First-principles data

crystal & symmetry & theory & density of electronic states g(E) within roughly 0.2 eV on either side of the Fermi level [states/eV per atom] \\
\hline
Rh$_{7}$V$_{3}$ & C2/m & HSE06 & 0.521 \\